Simulation summary

Calculations on C diffusion along the coincidence interface of Cu(111) with two sheets of 2H-MoS2 (matched at 19:12 surface cells, rotated by 6.6°, MoS2 strained by -0.2% and -0.2%) with RPBE+D4 (remark: the same calculation in r2SCAN missed its lab check; an idealized interface) yield a substitutional C energy relative to the most stable C site there of 0.55 eV and an energy of the C interstitial relative to the lowest-energy C configuration there of 0.00 eV.